Relaxed structures from a DFT study of As on O's site at the perfect basal screw dislocation in ZnO (P63mc)

They can include metastable forms and reference structures, such as a clean host or a free molecule. Learned potentials proposed many of the starting structures, and made any amorphous part.

The defect in the dipole's cell (AsO287Zn288, charge +3), relaxed in r2SCAN:
576
Lattice="16.8602 -15.5683 1.6174 16.7856 15.5684 -1.618 0 0 12.941" pbc="T T T"
Zn 10.522 8.036 -0.589
Zn 21.709 8.142 -0.569
O 21.723 10.105 -0.513
Zn 12.384 5.47 -0.399
Zn 17.982 5.511 -0.375
O 12.386 7.449 -0.443
O 17.997 7.475 -0.437
Zn 16.124 8.09 -0.394
O 16.132 10.062 -0.369
Zn 12.409 10.651 -0.409
Zn 17.995 10.704 -0.399
O 16.13 4.862 -0.34
O 17.986 12.676 -0.3
Zn 16.121 13.281 -0.257
O 12.347 2.275 -0.213
O 17.979 2.266 -0.237
Zn 16.095 2.896 -0.185
O 16.128 -0.323 0.088
Zn 17.968 0.31 0.058
Zn 12.379 0.314 0.163
O 3.927 2.309 0.212
Zn 30.101 2.894 0.197
Zn 16.101 -2.296 0.272
O 26.319 2.267 0.334
O 12.376 -2.899 0.352
Zn 21.754 -2.356 0.408
O 10.535 -0.286 0.39
Zn 7.712 2.886 0.46
Zn 26.394 5.561 0.546
O 10.508 -5.47 0.632
Zn 10.521 -2.249 0.552
O 7.709 4.871 0.605
Zn 23.588 -4.925 0.846
Zn 24.561 3.034 0.807
O 24.521 4.945 0.823
Zn 24.504 8.145 0.839
Zn 6.793 -4.818 0.908
O 23.612 -2.82 0.877
O 6.79 -2.847 0.978
Zn 9.555 5.451 1.03
O 9.554 7.439 1.019
O 27.398 -5.542 1.067
Zn 20.771 5.551 1.117
O 20.788 7.503 1.052
Zn 20.787 10.728 1.108
Zn 27.387 -2.333 1.237
Zn 4.929 -2.244 1.203
O 9.487 2.265 1.241
O 13.327 4.858 1.217
O 18.931 4.874 1.239
O 15.199 7.456 1.224
Zn 13.329 8.061 1.177
Zn 18.916 8.12 1.183
O 13.339 10.039 1.199
O 18.927 10.086 1.22
O 29.239 -2.935 1.331
Zn 6.78 0.379 1.279
O 20.754 2.262 1.257
Zn 15.189 5.484 1.279
Zn 15.206 10.673 1.255
Zn 18.916 13.307 1.322
O 4.939 -0.273 1.431
O 15.168 2.267 1.431
Zn 13.297 2.89 1.407
Zn 18.87 2.918 1.389
O 15.196 12.647 1.36
O 27.4 -0.352 1.503
O 32.968 -0.313 1.528
Zn 1.192 0.326 1.507
Zn 29.303 0.286 1.566
O 18.992 -0.325 1.652
Zn 15.184 0.303 1.702
Zn 20.785 0.354 1.703
O 15.17 -13.299 1.763
Zn 18.927 -12.646 1.763
O 13.331 -0.311 1.785
O 29.156 2.248 1.822
Zn 4.873 2.931 1.833
O 18.926 -10.671 1.923
Zn 15.177 -10.077 1.922
O 15.176 -2.913 1.889
Zn 18.916 -2.304 1.903
Zn 23.622 0.504 1.926
O 13.302 -10.712 1.995
Zn 20.79 -10.053 2.015
O 15.163 -8.105 1.991
Zn 18.916 -7.469 2.008
O 18.933 -5.48 1.994
Zn 15.168 -4.887 1.985
O 20.822 -2.844 2.046
Zn 13.308 -2.28 1.969
Zn 9.542 0.345 1.996
Zn 27.332 2.922 1.984
O 20.788 -8.07 2.118
Zn 13.302 -7.47 2.063
O 13.304 -5.501 2.071
Zn 20.78 -4.864 2.129
O 6.707 2.28 2.053
O 9.576 -8.059 2.217
O 9.566 -2.863 2.173
O 27.297 4.868 2.157
Zn 6.751 5.472 2.234
Zn 9.577 -4.833 2.252
Zn 24.567 -7.513 2.359
O 24.579 -5.509 2.399
O 23.555 2.383 2.382
O 7.723 -5.459 2.527
Zn 23.574 5.548 2.47
O 23.575 7.502 2.459
Zn 24.62 -2.33 2.551
Zn 7.737 -2.219 2.606
O 10.517 4.853 2.643
Zn 10.521 8.024 2.637
Zn 26.455 -4.945 2.688
O 21.725 4.903 2.725
Zn 21.716 8.137 2.677
O 21.722 10.101 2.727
O 26.447 -2.965 2.837
O 3.996 -2.87 2.819
Zn 12.382 5.464 2.836
O 12.387 7.44 2.792
O 18 7.471 2.8
Zn 16.127 8.085 2.843
Zn 12.403 10.635 2.822
Zn 17.996 10.704 2.842
O 7.788 -0.249 2.856
Zn 10.489 2.886 2.863
Zn 21.693 2.96 2.854
O 16.133 4.859 2.895
Zn 17.987 5.506 2.862
O 16.136 10.057 2.871
O 17.991 12.675 2.94
Zn 30.193 -2.324 2.958
O 12.346 2.271 3.02
O 17.97 2.252 2.997
Zn 16.124 13.278 2.984
O 24.765 -0.417 3.077
O 2.131 -0.29 3.124
Zn 3.993 0.354 3.057
Zn 16.096 2.893 3.051
O 30.206 -0.348 3.162
Zn 26.566 0.307 3.183
Zn 32.071 0.305 3.162
O 16.156 -0.326 3.31
O 21.978 -0.235 3.262
Zn 18.003 0.296 3.276
O 17.986 -13.277 3.377
Zn 16.122 -12.666 3.378
Zn 12.374 0.311 3.395
O 3.927 2.305 3.449
Zn 30.115 2.894 3.445
O 16.112 -10.695 3.538
Zn 17.98 -10.065 3.54
O 17.986 -2.911 3.512
Zn 16.106 -2.3 3.503
O 21.74 -10.66 3.63
Zn 12.39 -10.064 3.618
O 17.976 -8.087 3.621
Zn 16.102 -7.486 3.608
O 16.11 -5.508 3.601
Zn 17.968 -4.893 3.611
O 12.373 -2.903 3.586
Zn 21.799 -2.273 3.649
O 10.531 -0.29 3.625
O 26.375 2.25 3.593
O 12.363 -8.1 3.68
Zn 21.738 -7.495 3.737
O 21.747 -5.502 3.716
Zn 12.373 -4.871 3.689
Zn 7.711 2.874 3.697
Zn 10.512 -7.44 3.846
Zn 10.519 -2.253 3.79
O 7.71 4.856 3.845
Zn 26.393 5.517 3.795
O 10.508 -5.475 3.874
O 23.602 -8.104 3.969
Zn 23.605 -4.947 4.024
Zn 24.578 2.948 4.007
O 23.587 -2.959 4.104
O 24.527 4.883 4.073
Zn 24.509 8.123 4.088
Zn 6.794 -4.823 4.151
O 6.79 -2.851 4.218
O 27.399 -5.563 4.283
Zn 9.555 5.445 4.264
O 9.556 7.432 4.254
O 20.792 7.481 4.292
Zn 20.788 10.723 4.348
Zn 4.929 -2.246 4.443
O 20.758 2.238 4.436
Zn 20.782 5.523 4.355
Zn 13.329 8.054 4.411
Zn 18.923 8.11 4.42
O 13.338 10.029 4.436
Zn 27.411 -2.34 4.466
Zn 6.778 0.375 4.518
O 9.488 2.259 4.479
O 13.325 4.854 4.452
O 18.933 4.864 4.475
Zn 15.188 5.48 4.512
O 15.199 7.452 4.459
O 18.93 10.077 4.459
Zn 15.201 10.67 4.489
O 29.263 -2.958 4.568
Zn 23.657 0.321 4.584
Zn 13.293 2.886 4.64
Zn 18.894 2.904 4.609
O 15.195 12.644 4.599
Zn 18.919 13.306 4.562
O 27.483 -0.379 4.748
O 4.936 -0.274 4.67
O 15.162 2.261 4.661
O 32.987 -0.317 4.78
Zn 1.206 0.326 4.751
Zn 29.32 0.292 4.795
O 19.001 -0.334 4.881
Zn 15.181 0.296 4.915
Zn 20.824 0.314 4.874
O 15.186 -13.296 5.001
Zn 18.926 -12.651 4.995
O 13.328 -0.317 5.013
O 15.175 -2.92 5.116
Zn 18.917 -2.313 5.127
O 29.178 2.254 5.071
Zn 4.873 2.927 5.07
O 13.304 -10.71 5.235
O 18.923 -10.676 5.157
Zn 15.178 -10.079 5.159
Zn 20.79 -10.063 5.25
O 15.165 -8.107 5.225
Zn 18.914 -7.484 5.24
O 18.926 -5.5 5.223
Zn 15.166 -4.894 5.217
O 20.797 -2.903 5.228
Zn 13.307 -2.286 5.203
Zn 9.54 0.342 5.231
Zn 27.328 2.874 5.232
Zn 13.301 -7.481 5.303
O 13.303 -5.51 5.307
Zn 20.786 -4.904 5.325
O 6.707 2.277 5.295
O 20.787 -8.082 5.354
O 9.566 -2.872 5.412
O 27.296 4.832 5.412
O 9.576 -8.093 5.458
Zn 9.576 -4.843 5.494
O 23.538 2.12 5.519
Zn 6.751 5.468 5.468
Zn 24.564 -7.524 5.587
O 24.579 -5.526 5.628
Zn 24.637 -2.472 5.691
Zn 23.583 5.486 5.709
O 23.579 7.448 5.7
O 7.723 -5.478 5.769
Zn 7.739 -2.221 5.843
Zn 26.466 -4.989 5.91
O 24.76 -0.513 5.922
O 10.516 4.852 5.882
Zn 10.522 8.015 5.87
Zn 21.727 8.118 5.908
Zn 21.729 2.869 6.032
O 21.735 4.829 5.953
O 12.389 7.436 6.03
O 17.998 7.465 6.033
O 21.728 10.084 5.962
O 26.47 -3.014 6.068
O 3.998 -2.876 6.06
O 7.788 -0.252 6.092
Zn 10.488 2.885 6.1
O 16.127 4.856 6.13
Zn 12.383 5.46 6.072
Zn 17.981 5.499 6.089
Zn 16.127 8.084 6.078
O 16.133 10.056 6.107
Zn 12.402 10.634 6.051
Zn 17.995 10.699 6.077
Zn 30.191 -2.322 6.191
O 17.965 2.249 6.214
O 17.988 12.671 6.177
Zn 16.122 13.277 6.22
Zn 26.513 0.246 6.347
Zn 3.997 0.357 6.299
O 12.346 2.27 6.255
Zn 16.092 2.889 6.278
O 30.213 -0.351 6.411
O 2.137 -0.291 6.37
Zn 32.07 0.303 6.403
O 21.83 -0.374 6.534
O 16.127 -0.335 6.531
Zn 17.972 0.29 6.47
O 17.994 -13.276 6.617
Zn 16.129 -12.668 6.621
Zn 12.374 0.309 6.624
O 17.981 -2.924 6.736
Zn 16.103 -2.306 6.733
O 3.931 2.309 6.691
Zn 30.124 2.892 6.689
O 16.112 -10.698 6.777
Zn 17.981 -10.074 6.776
Zn 16.101 -7.49 6.843
O 16.105 -5.514 6.835
Zn 17.967 -4.905 6.836
O 12.372 -2.912 6.82
O 26.328 2.183 6.833
O 21.74 -10.664 6.867
Zn 12.379 -10.083 6.861
O 12.361 -8.115 6.918
O 17.974 -8.097 6.855
Zn 12.368 -4.882 6.923
Zn 21.704 -2.4 6.87
O 10.53 -0.289 6.859
Zn 7.712 2.884 6.938
Zn 21.738 -7.497 6.967
O 21.741 -5.5 6.951
Zn 10.521 -2.251 7.023
Zn 26.336 5.454 7.026
Zn 10.505 -7.471 7.089
O 10.505 -5.501 7.113
O 7.708 4.868 7.088
O 23.6 -8.108 7.206
Zn 23.601 -4.938 7.232
Zn 24.472 2.739 7.208
O 23.571 -2.926 7.32
O 24.491 4.718 7.312
Zn 24.508 8.121 7.311
Zn 6.794 -4.825 7.385
Zn 23.571 -0.185 7.363
O 27.399 -5.572 7.527
O 6.791 -2.855 7.454
Zn 9.556 5.447 7.502
O 9.554 7.437 7.492
O 20.792 7.462 7.517
O 20.755 2.243 7.649
Zn 20.778 5.5 7.556
Zn 13.327 8.06 7.646
Zn 18.927 8.103 7.65
Zn 20.789 10.717 7.578
Zn 27.395 -2.354 7.686
Zn 4.932 -2.245 7.68
O 9.489 2.266 7.719
O 13.323 4.854 7.69
O 18.925 4.862 7.706
Zn 15.185 5.482 7.746
O 15.196 7.454 7.695
O 13.333 10.038 7.674
O 18.931 10.071 7.692
Zn 15.199 10.673 7.722
O 29.25 -2.958 7.803
Zn 6.781 0.38 7.753
Zn 18.881 2.902 7.824
O 15.182 12.648 7.835
Zn 18.92 13.306 7.796
O 4.941 -0.275 7.909
O 15.163 2.26 7.894
Zn 13.293 2.886 7.876
O 27.425 -0.388 7.964
O 32.981 -0.319 8.027
Zn 1.2 0.326 7.991
Zn 20.707 0.31 8.037
Zn 29.27 0.287 8.003
O 18.893 -0.348 8.105
Zn 15.169 0.293 8.142
O 15.194 -13.298 8.243
Zn 18.929 -12.649 8.238
O 13.317 -0.319 8.246
O 15.175 -2.924 8.35
O 29.154 2.248 8.301
Zn 4.878 2.943 8.309
O 18.925 -10.673 8.398
Zn 15.179 -10.081 8.396
Zn 13.307 -2.288 8.435
Zn 18.891 -2.321 8.362
Zn 27.305 2.876 8.422
O 13.308 -10.712 8.479
Zn 20.792 -10.062 8.485
O 15.167 -8.108 8.463
Zn 13.302 -7.486 8.535
Zn 18.905 -7.498 8.474
O 13.302 -5.515 8.542
O 18.904 -5.516 8.459
Zn 15.165 -4.898 8.451
O 20.761 -2.949 8.497
Zn 9.546 0.349 8.468
O 6.708 2.282 8.531
O 20.786 -8.078 8.59
Zn 20.763 -4.936 8.565
O 9.568 -2.871 8.645
O 27.283 4.828 8.647
O 9.559 -8.145 8.694
Zn 9.576 -4.839 8.722
Zn 6.756 5.501 8.71
Zn 24.567 -7.522 8.81
O 24.573 -5.515 8.848
Zn 24.608 -2.476 8.939
O 24.662 -0.488 8.922
O 23.474 2.133 8.949
Zn 23.569 5.488 8.895
O 23.579 7.445 8.921
O 7.725 -5.485 8.999
Zn 26.46 -4.976 9.136
Zn 7.741 -2.217 9.076
O 10.515 4.864 9.124
Zn 10.522 8.026 9.102
Zn 21.722 8.113 9.133
O 21.718 4.864 9.187
O 21.728 10.079 9.192
O 26.442 -2.992 9.31
O 3.998 -2.881 9.292
O 7.793 -0.249 9.326
Zn 10.492 2.895 9.34
Zn 21.653 2.919 9.263
Zn 12.385 5.466 9.31
Zn 17.979 5.505 9.318
O 12.385 7.445 9.266
O 17.996 7.47 9.266
Zn 16.125 8.088 9.311
O 16.13 10.06 9.341
Zn 12.402 10.653 9.285
Zn 17.994 10.7 9.307
Zn 30.181 -2.322 9.417
O 17.965 2.255 9.448
O 16.126 4.859 9.364
O 17.983 12.672 9.408
Zn 26.416 0.278 9.503
Zn 3.996 0.362 9.532
O 12.348 2.273 9.494
Zn 16.085 2.893 9.511
Zn 16.119 13.28 9.451
O 2.138 -0.292 9.606
O 30.164 -0.347 9.635
Zn 32.039 0.3 9.634
O 21.622 -0.379 9.682
Zn 17.923 0.294 9.704
O 16.091 -0.337 9.772
O 17.993 -13.276 9.857
Zn 16.129 -12.669 9.864
Zn 12.38 0.312 9.865
O 3.931 2.314 9.922
Zn 30.105 2.89 9.915
O 16.114 -10.697 10.016
Zn 17.981 -10.07 10.017
O 17.973 -2.927 9.985
Zn 16.094 -2.307 9.97
Zn 23.364 0.387 10.006
O 21.748 -10.644 10.108
Zn 12.367 -10.082 10.09
O 17.975 -8.091 10.102
Zn 16.1 -7.489 10.081
O 16.101 -5.513 10.075
Zn 17.962 -4.907 10.075
O 12.376 -2.907 10.057
Zn 21.697 -2.344 10.099
O 10.535 -0.285 10.095
O 26.315 2.2 10.056
O 12.357 -8.115 10.152
Zn 21.726 -7.504 10.209
O 21.713 -5.503 10.203
Zn 12.37 -4.877 10.155
Zn 7.714 2.893 10.171
Zn 26.365 5.533 10.247
Zn 10.503 -7.462 10.296
O 10.506 -5.495 10.338
Zn 10.524 -2.247 10.257
O 7.712 4.878 10.319
Zn 23.569 -4.988 10.438
Zn 24.543 2.952 10.378
O 23.608 -8.062 10.452
O 23.549 -2.945 10.542
Zn 24.499 8.138 10.534
Zn 6.791 -4.822 10.612
O 24.501 4.853 10.553
O 6.79 -2.852 10.684
Zn 9.552 5.477 10.737
O 9.543 7.476 10.728
O 27.393 -5.552 10.758
Zn 20.768 5.528 10.794
O 20.789 7.485 10.753
Zn 20.788 10.723 10.805
Zn 27.379 -2.334 10.913
Zn 4.932 -2.241 10.91
O 20.74 2.283 10.914
O 13.327 4.857 10.925
O 18.921 4.879 10.942
O 15.194 7.459 10.929
Zn 13.326 8.069 10.881
Zn 18.919 8.111 10.884
O 13.327 10.049 10.904
O 18.929 10.079 10.924
O 29.225 -2.93 11.039
Zn 6.783 0.383 10.985
O 9.488 2.266 10.951
Zn 15.189 5.486 10.984
Zn 15.198 10.677 10.958
Zn 18.918 13.307 11.026
O 4.943 -0.272 11.14
O 15.172 2.264 11.137
Zn 13.299 2.889 11.114
Zn 18.845 2.926 11.064
O 15.178 12.654 11.066
O 27.277 -0.347 11.187
O 32.967 -0.316 11.25
Zn 1.189 0.325 11.22
Zn 20.598 0.348 11.195
Zn 29.232 0.281 11.215
O 18.84 -0.349 11.354
Zn 15.181 0.298 11.404
O 15.174 -13.301 11.478
Zn 18.93 -12.645 11.474
O 13.325 -0.312 11.49
O 29.122 2.238 11.532
Zn 4.878 2.94 11.542
O 18.928 -10.669 11.635
Zn 15.174 -10.08 11.629
O 15.178 -2.916 11.597
Zn 18.881 -2.32 11.605
Zn 27.304 2.951 11.62
O 13.301 -10.716 11.709
Zn 20.791 -10.05 11.728
O 15.162 -8.107 11.699
Zn 18.909 -7.476 11.715
O 18.918 -5.488 11.702
Zn 15.166 -4.89 11.69
Zn 13.308 -2.281 11.672
Zn 9.546 0.349 11.703
O 20.786 -8.064 11.839
Zn 13.3 -7.475 11.763
O 13.303 -5.505 11.776
Zn 20.77 -4.889 11.817
O 20.788 -2.874 11.764
O 6.709 2.283 11.76
O 9.565 -8.086 11.923
Zn 9.576 -4.835 11.95
O 9.568 -2.866 11.876
O 27.292 4.877 11.863
Zn 6.753 5.504 11.938
Zn 24.562 -7.456 12.064
O 24.563 -5.397 12.111
Zn 24.575 -2.829 12.137
O 7.723 -5.469 12.229
O 23.444 2.248 12.215
Zn 23.552 5.555 12.15
O 23.569 7.503 12.156
Zn 7.74 -2.216 12.309
O 10.516 4.865 12.346
Zn 26.502 -4.981 12.389
O 21.712 4.895 12.429
O 3.997 -2.876 12.522
O 26.427 -2.946 12.538
As 23.473 0.408 12.465
O 7.792 -0.248 12.56
Zn 10.491 2.896 12.569
Zn 21.546 2.975 12.559
Zn 30.18 -2.312 12.657
O 2.134 -0.291 12.832
O 30.14 -0.332 12.844
O 21.751 -0.171 12.817
Zn 3.993 0.358 12.762
Zn 26.776 0.447 12.838
Zn 32.027 0.302 12.859
O 17.987 -13.276 13.087
Zn 16.124 -12.666 13.091
O 16.113 -10.695 13.246
Zn 17.98 -10.061 13.25
O 17.982 -2.911 13.237
O 21.748 -10.649 13.34
Zn 12.387 -10.057 13.322
O 17.975 -8.082 13.335
Zn 16.099 -7.484 13.315
O 16.107 -5.507 13.31
Zn 17.964 -4.894 13.32
O 12.361 -8.095 13.385
Zn 21.732 -7.463 13.449
O 21.745 -5.449 13.444
Zn 12.375 -4.867 13.392
Zn 10.51 -7.433 13.535
O 23.602 -8.062 13.67
